First-principles data

According to DFT (r2SCAN), the point defect $\mathrm{Sn_{Pt}}$ in PtTe [R$\bar{3}$m, rhombohedral] (1 in 14) (remark: doubtful: it includes the strain energy of another functional's geometry) has an energy of substitution of 0.95 eV.
At the WC level, the point defect $\mathrm{Bi_{Pt}}$ in Cu3Au-type CrPt$_3$ (1 in 24) (remark: doubtful) shows a net spin magnetisation per cell of 24.1 μB.
According to DFT-PBEsol, the point defect $\mathrm{Hf_{Ca}}$ in ordered Ba$_{0.5}$Sr$_{0.25}$Ca$_{0.25}$ [Cm, monoclinic] (1 in 9) has a unit-cell edge length a of 7.149 Å, a cell length b of 4.131 Å, a lattice parameter c of 13.77 Å, a ⟨d⟩ from the doped site to its 12 NNs of 3.909 Å and a change in average atomic volume of -2.925 %.
According to hybrid DFT (HSE06), RbInSeS [P2/m, monoclinic] has an orientationally averaged effective hole mass (harmonic average) of 0.665 m₀ and a RbInS$_2$–RbInSe$_2$ mixing energy (R$\bar{3}$m endmembers as reference) of 13.72 meV per atom.
At the hybrid DFT (HSE06) level, a (001) film of Cu$_2$Al (about 11 Å thick, with Ag for the outermost Al) shows a computed bandgap of 0.00 eV.
At the DFT (r2SCAN) level, NbV$_5$CoRh [Pmm2, orthorhombic] shows a V/N of 13.5 Å³/atom.
At the DFT-PBEsol level, TaNb7N12 [Pm] (remark: doubtful: the cells may differ in a second way, such as a distortion that only some of them made, so their differences needn't come from the stated change) shows an electronic DOS in a window of about ±0.4 eV centered on the Fermi energy of 0.281 states/eV per atom and a Ta$_2$N$_3$–Nb$_2$N$_3$ mixing energy (Pnma endmembers as reference) of -0.571 meV per atom.
At the DFT-PBEsol level, Co2PtNi2 [R-3m] shows a K$_0$ of 238 GPa.
At the PET-MAD-S 1.6 (machine-learned potential) level, a (010)-oriented surface of Hf$_3$Rh$_2$PdGaAl$_2$ [Amm2, orthorhombic] (12.4 Å film) shows a γ$_{surf}$ of 2.28 J/m2.
At the SevenNet-l3i5 (machine-learned potential) level, the point defect $\mathrm{Al_{Zn}}$ (site 2 of 2) in ordered Cd$_{0.2}$Hg$_{0.4}$Zn$_{0.4}$Te [P1, triclinic] (1 in 6) (remark: doubtful) shows an energy of substitution of 0.12 eV.
According to hybrid DFT (HSE06), the point defect $\mathrm{Hf_{Y}}$ in YPdGe$_2$ [P2$_1$/m, monoclinic] (1 in 8) has an energy of substitution of 1.68 eV.
At the BEEF-vdW level, ordered In$_{0.5}$Ga$_{1.5}$NSb [R3m, rhombohedral] (remark: doubtful: it includes the strain energy of another functional's geometry) shows a formation energy of 0.23 eV/atom.